Computed values

Na$_4$K$_2$I$_5$Cl (C2/m), under +3.6% shear between [010] and [001] | PET-OMat-S+D3(BJ) (machine-learned potential) | elastic strain energy 1.235 meV per atom | shearing stress 0.324 GPa
Sc$_2$TaCo (Imm2), (010) in-plane biaxial strain of +2%, no out-of-plane cell relaxation | AM05 | density of states within about 0.2 eV of the Fermi energy 0.956 states/eV per atom | average v$_F$ 2.463 10⁵ m/s